| Crystal | Case | Functional | Remark | log10[uptake rate on Mo(110) / uptake rate on SiO₂] at 250 °C | log10[uptake rate on Mo(110) / uptake rate on SiO₂] at 400 °C | log10[uptake rate on Mo(110) / uptake rate on SiO₂] at 550 °C |
|---|---|---|---|---|---|---|
| bare Mo(110) versus amorphous SiO2 with 4.1 OH per nm² | initial uptake of TaCl5 after the inhibitor aniline (100 Pa; a layer with a one-molecule gap in each cell wherever it stays), precursor at 10 Pa | transition-state theory on rev-vdW-DF2//r²SCAN+rVV10 (no better than guessing on published processes) | this method missed its lab check on sticking probabilities; first steps on ideal surfaces, not a film's selectivity; one patch of a glass that a learned potential made; the slab has a lower form; this approach missed its lab check on selectivity; uptake on Mo(110) may be too high | 0.4 | 0.8 | 1.0 |